First-principles data

* amorphous SiO2 with 4.1 OH per nm², reaction [C4H7O2]* + Hf(NMe2)4 → NMe2* + [C4H7O2]Hf(NMe2)3 (Hf(NMe2)4 = tetrakis(dimethylamido)hafnium) at a full inhibitor layer of butanoic acid (bound by nPrCOOH + OH* → C4H7O2* + H2O; 3.4 per nm²), 1.45 nm² cell, gas at 10 Pa: transition-state theory on optB88-vdW//r2SCAN+rVV10 (remark: not checked against measurements; an unconfirmed saddle; one patch of a glass that a learned potential made; the slab has a lower form; with estimated vibrations) log10 of the rate constant of the reaction from the adsorbed state in s⁻¹ (250 °C) -4.3
* a-Al2O3 slab with 7.2 surface OH per nm², reaction tBuCOOH → O2CtBu* + H* (by O-H scission; tBuCOOH = pivalic acid), 1.11 nm² cell, gas at 10 Pa: transition-state theory on optB88-vdW//r2SCAN+rVV10 (remark: r2SCAN+rVV10 missed its lab check on sticking probabilities; includes a surface proton's move; one patch of a glass that a learned potential made; the slab has a lower form; with estimated vibrations) log10 of the rate constant of the reaction from the adsorbed state in s⁻¹ (250 °C) 9.7
* pristine Mo(110), reaction Ru(tmm)(CO)3 → Ru(tmm)(CO)2* + CO* (Ru(tmm)(CO)3 = tricarbonyl(trimethylenemethane)ruthenium) at a full inhibitor layer of butylphosphonic acid (bound by BuPO3H2 → PC4H10O3* + ½ H2; 5.9 per nm²), 1.54 nm² cell, gas at 10 Pa: transition-state theory on rev-vdW-DF2//r2SCAN+rVV10 (remark: not checked against measurements; a surface atom is drawn up, over an unknown barrier; from a constrained structure, not a true saddle; its electronic state is in doubt; the inhibitors move aside, over an unknown barrier; with estimated vibrations) log10 of the rate constant of the reaction from the adsorbed state in s⁻¹ (250 °C) -88.4
* pristine Ru(0001), reaction [C6H17N2Si]* + RuCp2 → C5H5* + [C6H17N2Si]Ru(C5H5)* (RuCp2 = bis(cyclopentadienyl)ruthenium) at a full inhibitor layer of bis(dimethylamino)dimethylsilane (bound by SiMe2(NMe2)2 → SiC6H17N2* + ½ H2; 1.9 per nm²), less one molecule per cell,, 1.57 nm² cell, gas at 10 Pa: transition-state theory on rev-vdW-DF2//r2SCAN+rVV10 (remark: not checked against measurements; from a constrained structure, not a true saddle; with estimated vibrations) log10 of the rate constant of the reaction from the adsorbed state in s⁻¹ (250 °C) -1.7
* bare TiN(100) surface, reaction [C2H6N]* + Mo(C6H6)2 → [C2H6N]Mo(C6H6)* + C6H6 at a full inhibitor layer of bis(dimethylamino)dimethylsilane (bound by SiMe2(NMe2)2 → SiC4H12N* + C2H6N*; 1.1 per nm²), less one molecule per cell,, 1.78 nm² cell, gas at 10 Pa: transition-state theory on rev-vdW-DF2//r2SCAN+rVV10 (remark: not checked against measurements; from a constrained structure, not a true saddle; its electronic state is in doubt; with estimated vibrations) log10 of the rate constant of the reaction from the adsorbed state in s⁻¹ (250 °C) -9.1
* a-HfO2 slab with 6.7 surface OH per nm², reaction [C6H5N]H* + Ru(EtCp)2 → [C6H5N]Ru(EtCp)* + EtCpH (Ru(EtCp)2 = bis(ethylcyclopentadienyl)ruthenium) at a full inhibitor layer of aniline (bound by aniline + OH* → C6H6N* + H2O; 4.2 per nm²), less one molecule per cell,, 1.19 nm² cell, gas at 10 Pa: transition-state theory on rev-vdW-DF2//r2SCAN+rVV10 (remark: not checked against measurements; one patch of a glass that a learned potential made; with estimated vibrations) log10 of the rate constant of the reaction from the adsorbed state in s⁻¹ (250 °C) -14.1
* a-Si3N4 with 4.3 NH2/nm² and 4.3 NH/nm², reaction Ru(tmm)(CO)3 → RuC7H6O3(NH2)* (in which the surface's Si-N bond parts, with what it took from the surface in brackets; Ru(tmm)(CO)3 = tricarbonyl(trimethylenemethane)ruthenium), 1.16 nm² cell, gas at 10 Pa: transition-state theory on rev-vdW-DF2//r2SCAN+rVV10 (remark: this method missed its lab check on sticking probabilities; its edge-sharing tetrahedra may be unusually reactive; one patch of a glass that a learned potential made; the slab has a lower form; with estimated vibrations) log10 of the rate constant of the reaction from the adsorbed state in s⁻¹ (250 °C) -4.1
* pristine W(110), reaction Hf(OiPr)4 → Hf(OiPr)3* + OiPr* (Hf(OiPr)4 = tetraisopropoxohafnium), 1.48 nm² cell, gas at 10 Pa: transition-state theory on rev-vdW-DF2//r2SCAN+rVV10 (remark: this method missed its lab check on sticking probabilities; a lower path may exist) log10 of the rate constant of the reaction from the adsorbed state in s⁻¹ (250 °C) 8.8
* pristine Cu(111), reaction Ru(tmm)(CO)3 → Ru(tmm)(CO)2* + CO* (Ru(tmm)(CO)3 = tricarbonyl(trimethylenemethane)ruthenium) at a full inhibitor layer of diethyl sulfide (bound by Et2S → C4H9S* + ½ H2; 2.7 per nm²), 1.48 nm² cell, gas at 10 Pa: transition-state theory on rev-vdW-DF2//r2SCAN+rVV10 (remark: not checked against measurements; the inhibitors move aside, over an unknown barrier; the top may be a constrained point on the way into the layer; with estimated vibrations) log10 of the rate constant of the reaction from the adsorbed state in s⁻¹ (250 °C) -0.2